Computed values

Formula & System & Method & Remark & Result \\
\hline
α-cristobalite SiO2(101) with a single-silanol surface concentration of 4.9 × 10¹⁴ cm⁻² & reaction O-Y(C5H5)2* + H2O → O-Y(C5H5)(OH)* + CpH (co-reactant's ligand exchange; following O-H* + YCp3 → O-Y(C5H5)2* + CpH; the grafted Y is bonded to one O and one OH of the surface), calculated in a cell of 1.63 square nanometers & transition-state theory on RPBE//r2SCAN+rVV10 & r2SCAN+rVV10 missed its lab check on barriers & log10 of the reaction rate per free site (s⁻¹) from the gas phase at 1 Torr and 200 °C 0.4; log10 of the reaction rate per free site (s⁻¹) from the gas phase at 1 Torr and 300 °C 0.7; log10 of the reaction rate per free site (s⁻¹) from the gas phase at 1 Torr and 400 °C 0.9; base-10 log of the elementary-step rate constant, in s⁻¹, from the adsorbed initial state at 100 °C 0.4; base-10 log of the elementary-step rate constant, in s⁻¹, from the adsorbed initial state at 200 °C 2.7; base-10 log of the elementary-step rate constant, in s⁻¹, from the adsorbed initial state at 300 °C 4.2 \\
Ge(100)-2×1 with both atoms of every dimer capped by a single H & reaction Ge-H* + AlCl3 → Ge-AlCl2* + HCl (ligand exchange on a hydrogen-ended surface), cell cross-section 1.28 nm² parallel to the surface & transition-state theory on rev-vdW-DF2//r2SCAN+rVV10 & not checked against measurements; a higher saddle may lie on the way; other bonds change too; the products lie above the transition state & log10 of the reaction rate per free site in s⁻¹ from the gas at 1 Torr and 100 °C -4.0; log10 of the reaction rate per free site in s⁻¹ from the gas at 1 Torr and 200 °C -2.7; log10 of the reaction rate per free site in s⁻¹ from the gas at 1 Torr and 300 °C -1.9; log10 of the reaction rate per free site in s⁻¹ from the gas at 1 Torr and 400 °C -1.2; log10[k(100 °C)/s⁻¹], starting from the adsorbed state -2.4; log10[k(200 °C)/s⁻¹], starting from the adsorbed state 0.9 \\
H-covered Si(110) with one adatom bound to each topmost Si & etch step H2O2(g) → H2O (near the surface, with no covalent bond to it) + O (on the site's own Si and its neighbour Si), with the surface's Si-Si (the named bond) parted (the first reaction of H2O2 near the Si-Si chain bond of (*Si)(*SiH)2SiF), computational cell spanning 1.25 nm² in the surface plane & transition-state theory on RPBE//r2SCAN+rVV10 & r2SCAN+rVV10 missed its lab check on barriers; another bond may react more easily & log10 of the reaction rate per free site in s⁻¹ from the gas phase at 1 Torr and 25 °C -10.3; log10 of the reaction rate per free site in s⁻¹ from the gas phase at 1 Torr and 250 °C -4.9; log10 of the reaction rate per free site in s⁻¹ from the gas phase at 1 Torr and 600 °C -1.8 \\